Crystal & Symmetry & System & Theory & Remark & Result \\
\hline
Ag2CuNTe4 & I-42m & - & HSE & doubtful: it includes the strain energy of another functional's geometry & energy relative to the ordered I-4 structure 92.92 meV/atom \\
Ca2FeO3Br & P4/nmm & - & MN15-L & not the ground state & maximum spin magnetic moment on a single atom 4.220 μ_B \\
InSbTe2 & R3m & - & HSE & doubtful: it includes the strain energy of another functional's geometry & formation energy per atom -0.15 eV atom⁻¹ \\
CoPd2Ni2 & I4mm & - & HSE & - & calculated energy gap 0.00 eV \\
RbYbS2 & P63/mmc & - & r²SCAN & - & electron effective mass m* 0.53 m_0 \\
Sr2Cu3GaSn4 & P-4m2 & with the lattice vectors of Sr2Ag3GaSn4 & r2SCAN-L & - & calculated energy gap 0.00 eV \\
Cr5Si & Cmmm & at 5 GPa & GGA-PBEsol & doubtful & mean atomic volume 11.1 Å3/atom \\
CaLaGaSi & Amm2 & - & r²SCAN & - & vt (polycrystal) 2.899 km/s; Debye temperature derived from elastic moduli 322.6 K \\